Calculated properties

| Crystal | Space group | System | Functional | Remark | Result | expt. |
|---|---|---|---|---|---|---|
| tetragonal TlCdF2Br | #99 | two-dimensional (2D) nanosheet, 1L nanosheet | HSE06 | doubtful | IP 3.18 eV | - |
| SnB2O3F2 | P31m | - | r2SCAN+rVV10 | - | effective mass of electrons 1.10 m₀ | - |
| monoclinic V2CuGa | #11 | - | HISS | - | calculated VBM–CBM gap 0.00 eV | - |
| Mn2ZnC | P63/mmc | neutral Mn-on-Zn antisite, 32-atom cell, from the pure elements | rev-vdW-DF2 | doubtful: it includes the strain energy of another functional's geometry | formation energy 1.17 eV | - |
| monoclinic Ag10In3SnSb2 | #6 | neutral Sb vacancy (next to 5 Ag, 2 In and 2 Sn), supercell size: 32 atoms, reference: pure elements | r2SCAN | - | formation energy 0.68 eV | - |
| monoclinic In2Ga3P5 | #5 | neutral P vacancy (site 2 of 3), 30 atoms/cell | HSE06 | - | calculated maximum gap around the Fermi energy 1.188 eV; calculated energy gap between occupied and unoccupied states 0.000 eV | Ga0.6In0.4P (alloy, F-43m): band gap 1.85 eV (approximate, 30-35 nm film made by In ion implantation into GaP(111) and annealing) |
| beta-ZnP2 | P21/c | Pb substituting for Zn (site 1 of 2), 1 in 16 | r2SCAN | - | a 8.858 Å; lattice parameter b 7.270 Å; unit cell dimension c 7.657 Å; ⟨d_NN⟩ (dopant site, 4-fold coordination) 2.695 Å; per-atom volume change ΔV/V_0 2.192 % | - |
| Ti8In | I4/mmm | - | PET-MAD-S 1.6 (machine-learned potential) | - | B_0 100 GPa | - |